According to DFT (LDA), C_i[0] in hexagonal MoN (space group P6_3/mmc, hexagonal) (periodic cell with 32 atoms) has a density of states within about 0.4 eV of the Fermi energy of 0.409 states/eV per atom.
At the DFT-PBE level, monoclinic RuCuAl4 (space group P2_1/m, monoclinic) shows a density of states within about 0.4 eV of the Fermi energy of 0.409 states/eV per atom.
At the DFT-r2SCAN level, Zn_Al in 211 MAX phase Nb2AlC (1-in-8 replacement) shows a density of states within about 0.4 eV of the Fermi energy of 0.354 states/eV per atom.
According to revTPSS, fcc Ru has a density of states within about 0.4 eV of the Fermi energy of 1.072 states/eV per atom.
According to DFT-PBEsol, Ni_Zr[0] in cubic ZrNi2 (space group Fd-3m, cubic) (periodic cell with 24 atoms) has a density of states within about 0.4 eV of the Fermi energy of 0.929 states/eV per atom.
According to DFT (LDA), trigonal ZrMoS3Te (space group P3m1, trigonal) (remark: doubtful) has a density of states within about 0.4 eV of the Fermi energy of 0.216 states/eV per atom.
At the DFT-PBEsol level, a neutral Al-on-Cu antisite in AgCuAl (space group Imm2) (27-atom cell) shows a density of states within about 0.4 eV of the Fermi energy of 0.230 states/eV per atom.
At the DFT-PBEsol level, Pb_Sn in hexagonal Cu3Sn (space group P6_3/mmc, hexagonal) (16.7% Pb doping) shows a density of states within about 0.4 eV of the Fermi energy of 0.262 states/eV per atom.
At the DFT-PBEsol level, Ga_i[0] in rhombohedral InGaNSb (space group R3m, rhombohedral) (periodic cell with 28 atoms) shows a density of states within about 0.4 eV of the Fermi energy of 0.284 states/eV per atom.
According to DFT-PBEsol, S_Cu[0] in tetragonal CuGaS2 (space group P4/mmm, tetragonal) (periodic cell with 32 atoms) has a density of states within about 0.4 eV of the Fermi energy of 0.319 states/eV per atom.
At the WC level, monoclinic Ta4Nb2AsPC4 (space group Cm, monoclinic) shows a density of states within about 0.4 eV of the Fermi energy of 0.500 states/eV per atom and a mixing energy relative to Ta2NbPC2 and Ta2NbAsC2 in the Pm structure of -0.711 meV/atom.
At the WC level, orthorhombic TaWMoN3 (space group Pmn2_1, orthorhombic) shows a density of states within about 0.4 eV of the Fermi energy of 0.446 states/eV per atom.
According to DFT (LDA), trigonal TaWSSe3 (space group P3m1, trigonal) has a density of states within about 0.4 eV of the Fermi energy of 0.362 states/eV per atom.
According to DFT-PBEsol, Pb_Cd in tetragonal TiCd (space group P4/nmm, tetragonal) (25% Pb doping) has a density of states within about 0.4 eV of the Fermi energy of 0.723 states/eV per atom.
At the DFT-PBE level, Zr_Ti[0] in orthorhombic ZrTiGe2Si2 (space group F222, orthorhombic) (periodic cell with 36 atoms) shows a density of states within about 0.4 eV of the Fermi energy of 0.362 states/eV per atom.
At the DFT-PBE level, Ni_Si[0] (next to 1 Co and 3 Ni) in trigonal CoNi2Si6 (space group P-3m1, trigonal) (periodic cell with 36 atoms) shows a density of states within about 0.4 eV of the Fermi energy of 0.275 states/eV per atom.
According to DFT-PBE, Na_Ca in C15 CaPt2 (space group Fd-3m, cubic) (1-in-8 replacement) has a density of states within about 0.4 eV of the Fermi energy of 0.565 states/eV per atom.
According to PW91, V_Be[0] (site 2 of 3) in tetragonal Be12Pt (space group I4/mmm, tetragonal) (periodic cell with 52 atoms) has a density of states within about 0.4 eV of the Fermi energy of 0.149 states/eV per atom.
At the DFT (LDA) level, Sb_Sn (next to 4 Sn) in trigonal SnGe (space group P3m1, trigonal) (1-in-12 replacement) shows a density of states within about 0.4 eV of the Fermi energy of 0.151 states/eV per atom.
According to rev-vdW-DF2, V_Se[0] in orthorhombic PdSe2 (space group Pbca, orthorhombic) (periodic cell with 24 atoms) has a density of states within about 0.4 eV of the Fermi energy of 0.593 states/eV per atom.
At the DFT-PBEsol level, P substituting for Se in Cu3Se2 (space group P-421m) (25% P) (remark: doubtful: the average over energy may be far from the value at the Fermi level itself, and can even change the other way) shows a density of states within about 0.4 eV of the Fermi energy of 0.523 states/eV per atom.
At the DFT-PBEsol level, orthorhombic TiCoPtAl (space group Pmmm, orthorhombic) shows a density of states within about 0.4 eV of the Fermi energy of 0.831 states/eV per atom, a spin polarisation of the electronic states near the Fermi level of 19.02 % and a maximum spin magnetic moment on a single atom of 0.834 μB.
At the DFT (LDA) level, hexagonal Nb3VC2N2 (space group P-6m2, hexagonal) shows a density of states within about 0.4 eV of the Fermi energy of 0.470 states/eV per atom.
At the DFT-PBE level, Cu3Au-type HfRh3 shows a density of states within about 0.4 eV of the Fermi energy of 0.909 states/eV per atom.
According to SCAN, BaPt5 (space group P6/mmm) (under -1.5% of biaxial strain in the (0001) plane) has a density of states within about 0.4 eV of the Fermi energy of 0.581 states/eV per atom.
At the revPBE level, V_Si[0] (next to 1 C) in monoclinic Si3CGe2 (space group Cm, monoclinic) (periodic cell with 30 atoms) shows a density of states within about 0.4 eV of the Fermi energy of 0.184 states/eV per atom.
At the DFT-r2SCAN level, In_Pb in trigonal Ag5Pb2O6 (space group P-31m, trigonal) (25% In doping) shows a density of states within about 0.4 eV of the Fermi energy of 0.064 states/eV per atom.
According to r2SCAN+D3(BJ), Nb_Hf[0] in trigonal HfZrNbS6 (space group P3m1, trigonal) (periodic cell with 36 atoms) has a density of states within about 0.4 eV of the Fermi energy of 0.351 states/eV per atom.
At the rev-vdW-DF2 level, monoclinic NbWMo2S8 (space group Cm, monoclinic) (remark: doubtful) shows a density of states within about 0.4 eV of the Fermi energy of 0.235 states/eV per atom.
At the DFT-PBEsol level, trigonal PtNiCuAl2 (space group P3m1, trigonal) shows a density of states within about 0.4 eV of the Fermi energy of 0.448 states/eV per atom.
At the DFT-PBE level, V_Nb[0] in tetragonal NbAs2 (space group I4/mmm, tetragonal) (periodic cell with 27 atoms) shows a density of states within about 0.4 eV of the Fermi energy of 0.440 states/eV per atom.
According to DFT-PBEsol, hexagonal Mg5Pb (space group P-62m, hexagonal) has a density of states within about 0.4 eV of the Fermi energy of 0.426 states/eV per atom.